4H-carborundum, magnesium–silicon complex (Mg_Si–Si_C), on the quasi-cubic site of C and the quasi-cubic site of Si, net spin 2 μB at charge +2 and 1 μB at charge +1, in a metastable form at charge +1 by DD-r2SCAN (remark: one charge is never the lowest (negative U); it has rearranged away from the named sites) => E(2+/+) - E_VBM 2.20 eV, E_CBM - E(2+/+) 1.31 eV
α-quartz SiO2(10-10) with 7.6 vicinal silanols per nm², after adsorbing 4.6 HF per nm², reaction HF(g) → HF(surface, split or whole), 1.31 nm² cell by HSE06//r2SCAN+rVV10 (remark: not checked against measurements) => integral reaction energy at this coverage, averaged from zero coverage -0.70 eV, mean reaction energy between 3.1 nm⁻² and this coverage -0.77 eV